Computed values

We ran DFT-r2SCAN on Na2CaCdAs2 in Pmc21 and found that its effective mass of holes in the a direction is 0.19 m_0, its m*h,∥c is 1.4 m_0 and its hole effective mass along the b axis is 23 m_0.
When Cs3AlP2 in P21/c is calculated with r²SCAN+rVV10, the m*h,∥c is 5.5 m_0 and the hole effective mass along the b axis is 10 m_0.
We ran r²SCAN+rVV10 on C6H14F4N2O2Zr in P-1, No. 2 and found that its mh* at 13° from [111] is 3.8 m_0, its mh* at 20° from [01−1] is 17 m_0 and its m* of holes at 11° from the a-axis is 31 m_0.
When F9FeGa2 in P-3m1, No. 164 is calculated with r²SCAN+U, the hole effective mass mh* in the (001) plane is 1.6 m_0 and the m*h,∥c is 2.2 m_0.
When C2H4CuN8O2 in P-1, No. 2 is calculated with r²SCAN+rVV10, the mh* at 8° from [101] is 3.6 m_0 and the mh* at 7° from [10−1] is 25 m_0.
We ran r²SCAN+rVV10 on HgCdI4 in P-4m2 and found that its hole effective mass mh* in the (001) plane is 1.1 m_0 and its m*h,∥c is 1.9 m_0.
When BaBr6Na2Sr in R3, No. 146 is calculated with r²SCAN+rVV10, the hole effective mass mh* in the (001) plane is 9.7 m_0 and the m*h,∥c is 2.6 m_0.
When HLaS2 in P2_1/m, No. 11 is calculated with DFT-r2SCAN, the effective mass of holes in the a direction is 0.40 m_0, the hole effective mass along the b axis is 1.0 m_0 and the effective mass of holes along c* is 43 m_0.
When Cr2O8RhTl in P-3m1, No. 164 is calculated with DFT-r2SCAN, the hole effective mass mh* in the (001) plane is 1.3 m_0.
When Br3INp in Pmma, No. 51 is calculated with r²SCAN+rVV10, the hole effective mass along the b axis is 0.65 m_0.
When Cl6IrKMg in P-31c, No. 163 is calculated with r²SCAN+rVV10, the hole effective mass mh* in the (001) plane is 6.5 m_0 and the m*h,∥c is 14 m_0.
We ran DFT-r2SCAN on CsIr(PO4)2 in C2/m and found that its hole effective mass along the b axis is 5.3 m_0 and its effective mass of holes in the a direction is 7.4 m_0.